Simulation summary

hybrid DFT (HSE06) gives C on the O site neighboring N on the O site (C_O–N_O) in beta-gallium(III) oxide (charge 0, spin 1/2, on the O site with 3 Ga at a mean 1.87 Å and the O site with 3 Ga at a mean 1.87 Å, about Cs symmetry, nucleus: Ga with 4 O at 1.84 to 1.87 Å, 4.75 Å from the atom with the most spin, mean of 2 alike) (remark: this charge is never the stable one) a quadrupole coupling eQVzz/h of ⁶⁹Ga of 15.3 MHz, a field-gradient asymmetry η of 0.56, a net spin on the atom (in its Voronoi cell) of 0.002 electrons, a net s spin on the atom (in its PAW sphere) of 0.001 electrons, a net p spin on the atom (in its PAW sphere) of 0.002 electrons and a net d spin on the atom (in its PAW sphere) of 0.001 electrons.

DFT-PBEsol gives SrTiO3 (perovskite, 4 f.u.) with 1 Bi-for-Sr and 1 Li-for-Sr substitutions (stress-free Pm cell, most stable ordering found, pseudocubic frame with a ≤ b ≤ c, single-domain state at 0 K, strain held fixed) (remark: the same calculation in r2SCAN+rVV10 missed its lab check; the cell is polar, so this may be a frozen ferroelectric's response; omits the quantum motion that keeps real SrTiO3 non-polar) a permittivity between fields of ±1 MV/cm (along b) of 93.0, a polarization induced by 1 MV/cm (along b) of 8.15 μC/cm² and an energy density stored at 1 MV/cm (along b) of 4.07 J/cm³.

ωB97X-D3(BJ) gives an intermediate formed when TiI4 undergoes gas-phase ligand exchange with AlH(CH3)2 to yield TiHI3 and Al(CH3)2I (total spin 0, having both the existing and the new bonds) an entropy at 298 K and 1 bar relative to the separated reactants of -162.4 J/(mol K), a Ti-Al distance (additional bond between the two reactants) of 3.09 Å, a Ti-Al Mayer bond order (additional bond between the two reactants) of 0.20 and a total Hirshfeld charge on the first reactant's atoms of 0.05 e.

HSE06 + transition-state theory with r²SCAN prefactors predicts that oxygen vacancy in amorphous In–Ga–Zn–O (In:Ga:Zn = 3:1:2) (sample-averaged value) (remark: a learned potential made the glass; not checked against measurements) has an activation energy of the defect's diffusivity (charge +2, 100 to 400 °C) of 1.43 eV.

RPBE//rev-vdW-DF2 gives SiHF3(ads) → SiF3(ads) + H(ads) on the Rh(211) surface (remark: not checked against measurements) a reaction energy (each species adsorbed separately) of -1.13 eV.

HSE06 ΔSCF on r²SCAN geometries gives a Zn atom (with a share of the trapped electrons; neighbours O at 1.98, 2.05 and 2.07 Å; nearest metal In at 2.57 Å; 2.03 Å from the defect) at an O vacancy (charge 0; the missing O was bonded to 3 In and 1 Zn; nearest metals In at 1.7 Å, Zn at 2.0 Å, In at 2.5 Å, In at 2.9 Å and In at 2.9 Å) in amorphous InGaZnO4 with a low mass density of 5.53 g cm⁻³ (remark: not checked against measurements; a learned potential made the glass) a core-level Zn 2p binding-energy shift (relative to its element's mean in the defect-free film) of -0.02 eV.

a mean-field microkinetic model on r²SCAN+rVV10//rev-vdW-DF2 (worse than guessing on published processes) predicts that thermal ALD of WSi2 on Si-terminated tetragonal WSi2(112) from W((CH3)3CN)2(N(CH3)2)2, then SiCl4, then H2 (doses: 10 Pa for 2 s then 100 Pa for 10 s then 100 Pa for 10 s, with 5 s purges) (remark: this model missed its lab check; growth from the precursor alone may be false; the model has no sink for the precursor's carbon, so any that stays limits growth; some by-products' volatility is assumed; saturation is unsure, as dense layers rebuild the surface; no growth of WSi2, with solid Si3N4 favoured; that may be false, as this functional puts deposition too far uphill; not yet steady) has a net Si growth per cycle (300 °C) of 0.00 atoms/nm², a net W growth per cycle (300 °C) of 0.014 atoms/nm², a net Si growth per cycle (400 °C) of 0.019 atoms/nm² and a net W growth per cycle (400 °C) of 0.11 atoms/nm².

ωB97M-V//r²SCAN+rVV10 gives the reaction O-H* + Ru(tmm)(CO)3 → O-Ru(CO)3(tmm·H)* (Ru(tmm)(CO)3 = tricarbonyl(trimethylenemethane)ruthenium) at a full inhibitor layer of (dimethylamino)trimethylsilane (bound by SiMe3(NMe2) + H* → SiC3H9* + C2H7N; 2.7 per nm²), less one molecule per cell, on OH-terminated amorphous Al2O3 (7.2 OH nm⁻²) (lateral cell area: 1.11 nm²) (remark: not checked against measurements; one patch of a glass that a learned potential made; the slab has a lower form) a transition-state energy (relative to the separated reactants) of 0.61 eV, an activation barrier (from the adsorbed state) of 1.46 eV, a shift of the transition-state energy by the inhibitor (inhibited less uninhibited surface, each at its best site) of -0.03 eV and a reaction energy (from the separated reactants to the adsorbed products) of -0.68 eV.

ωB97M-V//PBE0-D3(BJ) predicts that the gas-phase reaction Hf(CH3)2Cp2 → Hf(CH2)Cp2 + CH4 (remark: this method missed its lab check on main-group barriers) has an activation enthalpy at 298 K (one step) of 188.1 kJ/mol.

a collision-limit estimate on ωB97M-V//PBE0-D3(BJ) gives the gas-phase reaction LaCl3(py) → LaCl3 + pyridine (py: pyridine) (remark: not checked against measurements) a log10 of an upper bound on the high-pressure rate constant in s⁻¹ (200 °C) of 3.6, a log10 of an upper bound on the high-pressure rate constant in s⁻¹ (300 °C) of 6.2 and a log10 of an upper bound on the high-pressure rate constant in s⁻¹ (400 °C) of 8.0.

HSE06 on r²SCAN geometries gives an O atom (of a hydroxyl; neighbours Zn at 2.01 Å (which has 4 O), Zn at 2.26 Å (5 O), In at 2.32 Å (6 O); H at 0.970 Å; 0.97 Å from the defect) at interstitial H (charge -1; as a hydroxyl; nearest metals Zn at 2.3 Å, Zn at 2.5 Å, Zn at 2.7 Å, In at 2.7 Å and In at 2.8 Å) in a-InGaZnO (In:Ga:Zn = 4:2:3) (remark: such values missed their lab check; a learned potential made the glass; it may ionize in a larger cell; metals trap two of the electrons, and in HSE06 such forms are almost never as stable as charge +1) a quadrupole coupling C_Q of ¹⁷O of -6.30 MHz and a field-gradient asymmetry η of 0.72.

transition-state theory on r²SCAN+rVV10 predicts that the etch step (*O)SiF3 + CF2(g) → SiF3-CF2-*O (CF2 inserting into the Si-O back bond; once the site has reacted with 2 HF) on amorphous SiO2 (4.1 OH/nm²) (starting geometry around one Si atom: Si-F bonds of 1.56, 1.57 and 1.57 Å, Si-O bond of 1.60 Å, in a cell of 1.45 nm²) (remark: this method missed its lab check on barriers; one patch of a glass that a learned potential made; one site of one small amorphous model; the surface is metastable, as it has a lower form) has a log10 of the rate of crossing the barrier in s⁻¹ (from the gas at 1 Torr, per free site, 25 °C) of -4.2, a log10 of the rate of crossing the barrier in s⁻¹ (from the gas at 1 Torr, per free site, 250 °C) of -2.1, a log10 of the rate of crossing the barrier in s⁻¹ (from the gas at 1 Torr, per free site, 600 °C) of -0.9, a log10 of the rate constant of crossing the barrier in s⁻¹ (from the adsorbed state, 25 °C) of -0.3, a log10 of the rate constant of crossing the barrier in s⁻¹ (from the adsorbed state, 250 °C) of 4.4 and a log10 of the rate constant of crossing the barrier in s⁻¹ (from the adsorbed state, 600 °C) of 6.8.

PBEsol ΔSCF on r²SCAN+rVV10 geometries gives a surface Ir atom (bonded to 9 Ir, and to Ga of the adsorbate; level with the adsorbate-free surface's top heavy atom; one of 3 alike) beside the adsorbed product of the step GaMe3 → GaMe2* + Me* on clean Ir(111) (θ = 0.98 nm⁻²) (remark: its lab check passed, but had no case like this; the product may have lower forms) a core-level Ir 4f7/2 binding energy (from the Fermi level, calibrated to one measured line) of 60.35 eV and a core-level Ir 4f7/2 binding-energy shift (relative to the substrate's own line) of -0.45 eV.

HSE06 on r²SCAN+rVV10 geometries gives a freestanding nanosheet of polar Pmn2_1-phase HfO2 with (110) faces and 4 cation layers (indexed with a = 3.4 Å, b = 5.1 Å, c = 3.8 Å, no adsorbates) (remark: this method missed its lab check; the k-mesh can miss a band edge) an ionisation energy (from the bulk band edge, mean of both faces) of 7.88 eV.

rev-vdW-DF2 predicts that the band of the wag of NH2 bonded to two Mo (one mode per cell) at the reacting site after the step NH3 → NH2* + H* (NH3 dissociates at a bond to H) on clean Mo(110) (lateral cell size 1.1 nm²) (remark: not checked against measurements; the product may have lower forms) has an infrared intensity (per cell, field normal to the surface) of 0.2 km/mol.

optB88-vdW//rev-vdW-DF2 predicts that CO adspecies on the Al termination of CuAl2(001) (theta phase) (remark: the same calculation in rev-vdW-DF2 missed its lab check on binding energies) has a harmonic free energy of adsorption at 10 Pa (200 °C) of 0.35 eV, a harmonic free energy of adsorption at 10 Pa (300 °C) of 0.61 eV and a harmonic free energy of adsorption at 10 Pa (400 °C) of 0.86 eV.

binary-encounter-Bethe (BEB) theory on Hartree-Fock orbitals with an ωB97M-V threshold predicts that gaseous Mg(CF3)2 (name: bis(trifluoromethyl)magnesium) (remark: not checked against measurements) has a total electron-impact ionization cross section at 100 eV of 10.6 Å², a total electron-impact ionization cross section at 200 eV of 9.77 Å², a total electron-impact ionization cross section at 500 eV of 6.50 Å² and a total electron-impact ionization cross section at 1000 eV of 4.15 Å².

r²SCAN-D4/SMD//B3LYP-D4 predicts that H3PO4-assisted hydrolysis of the Si-Cl bond of Si(SiH3)3-Cl (cluster model of halogen-etched Si) in water (plus 3 explicit H2O, etchant conc. 1 M, proceeding associatively) (remark: this method missed its lab check; the change with temperature is unreliable) has a log10 of the Eyring rate per bond in s⁻¹ (80 °C, 1 mol/L of etchant) of 4.7 and a log10 of the Eyring rate per bond in s⁻¹ (160 °C, 1 mol/L of etchant) of 4.5.

one-shot HSE06 on r²SCAN+rVV10 orbitals and geometries gives an unsupported w-AlN(0001) film (P6_3mc, 2 cation layers) (2×2 cell, with 3 × (OH⁻ added on the positive face and H⁺ added on the negative face) per 33 Å² cell, faces named by its polarization as cut) (remark: not checked against measurements; the film left that phase as it relaxed, and what it became depends on the search; the phase may yet survive in DFT) an excess energy per surface area (mean of both faces, relative to the crystal and free H2O at 0 K) of -0.138 J/m² and an energy relative to the bulk wurtzite (P63mc) phase and free H2O at 0 K of -71.8 meV per cation.

r²SCAN+rVV10 gives S on the Sb site (S_Sb) in cubic aluminum antimonide a Bader charge of the S atom (defect charge +1) of -1.63 e and a Bader charge of the S atom (defect charge 0) of -1.69 e.

r²SCAN+rVV10 gives the reaction HBr(g) → Br(surface) + 1/2 H2(g) on Al(111) surface carrying 3.6 adsorbed bromine atoms per nm², with no termination before adsorption (lateral cell area of 0.83 nm²) (remark: this method missed its lab check) a mean reaction energy (from zero up to this coverage) of -1.33 eV.

r²SCAN+rVV10 gives a freestanding ZrO2 membrane with (111) faces and 5 cation layers, derived from the polar oIII polymorph (Pca2_1) (polar axis ∥ c, biaxial strain ε = -1.5%, uncapped) (remark: not checked against measurements; the k-mesh can miss a band edge) an electron affinity (from the bulk band edge, polarization's positive face) of 1.92 eV and an electron affinity (from the bulk band edge, polarization's negative face) of 3.89 eV.

RPBE on rescaled r²SCAN geometries gives a free-standing wire, 1.01 nm across and running along [100], of tantalum arsenide in I4_1md (16-atom Ta8As8 repeat unit, axial transport at 300 K) (remark: not checked against measurements; partly reconstructed from the ideal cut) a ballistic conductance of 2.81 G₀, a ballistic conductance per cross-sectional area of 0.264 ×10¹⁵ S/m², a ratio to the bulk's ballistic conductance per area of 6.53 and a ratio to the bulk's conductivity (at the same constant relaxation time) of 2.80.

PW6B95-D3(BJ)//ωB97X-D3(BJ) gives the gas-phase reaction Hf(CH3)2Cp2 + SiH(OSiH3)3 → HfH(CH3)Cp2 + Si(CH3)(OSiH3)3 (second reactant: a molecular model of a hydride; surface modeled: silica) (remark: not checked against measurements) an activation enthalpy at 298 K (from separated reactants, singlet path) of 48.6 kJ/mol.